r2SCAN meta-GGA predicts that substitutional Ir on the Mg site in geikielite (magnesium titanate) (R3̄, #148) (1 in 8) has a total magnetic moment per cell of 0.999 μB and a maximum atom-resolved spin moment of 0.237 μB.
r²SCAN+D3(BJ)-ATM predicts that ZrSHBr (R3m) has a hole effective mass mh* harmonically averaged over directions of 1.024 m₀.
GGA-PBEsol gives substitutional Hg on the Al site in NiCu₅Al₂ (Fddd, #70) (1 in 8) a substitution energy E_sub of 1.54 eV.
PBEsol+DMFT gives the (001) surface plane of TiNiP (Pnma, #62) (6.9 Å film) a calculated Eg of 0.00 eV.
rev-vdW-DF2 gives the (101̄0) surface plane of Ti₂Ru₃Ga (P3̄m1, #164) (7.4 Å film) an average DOS within approximately ±0.2 eV of the Fermi level of 0.601 states/eV per atom.
PET-OMAD-S (machine-learned potential) gives a neutral Ta-on-Nb antisite in Ta6Nb2CN3 (P2/m) (24-atom cell, from the pure elements) an E_f of -0.05 eV.
GGA-PBEsol predicts that substitutional As on the Bi site in monoclinic Ba₂BiTaO₆ (1 in 4) has a substitution energy E_sub of -0.04 eV.
HISS predicts that the (100) surface plane of LaPdSn₂ (Cmcm, #63) (11.2 Å film) has an average DOS within approximately ±0.2 eV of the Fermi level of 0.505 states/eV per atom.
GGA-PBEsol predicts that substitutional Fe on the Cu site in cupric oxide (I4/m, #87) (1 in 16) has an average DOS within approximately ±0.4 eV of the Fermi level of 0.573 states/eV per atom, a spin polarization ratio near the Fermi energy of -4.38 %, a total magnetic moment per cell of 1.822 μB and a maximum atom-resolved spin moment of 2.496 μB.
TASK predicts that BaPbHf₂O₆ (Imm2, #44) (remark: doubtful) has a hole effective mass mh* harmonically averaged over directions of 1.565 m₀.
r2SCAN meta-GGA gives the (010) surface plane of Cs₂In₂As₂O (C2/m, #12) (8.7 Å film) a surface energy per unit area of 0.49 J/m^2.
HISS+SOC gives the (110) surface plane of IrPtSi (F4̄3m, #216) (11.9 Å film) an average DOS within approximately ±0.2 eV of the Fermi level of 0.282 states/eV per atom.